At the r2SCAN+rVV10 level, the band of the antisymmetric C-H stretch of CH3 bonded to N (the lower in wavenumber of 2 such; 6 modes per cell) at the reacting site after the step Hf-O-H* + Hf(NMe2)4 → Hf-O-Hf(NMe2)3* + HNMe2 (earlier: HfCl4 binds at O-H and loses Cl as HCl, then H2O replaces the grafted group's Cl with OH, releasing HCl (three times)) on low-cristobalite SiO2(101) (single-silanol coverage: 4.9 nm⁻²) (cell covering 1.6 square nanometres) (remark: such values missed their lab check in r2SCAN+rVV10; the product may have lower forms) shows a harmonic vibrational frequency of the band's lowest mode of 2967 cm⁻¹ and a max. harmonic freq. in the band of 3022 cm⁻¹.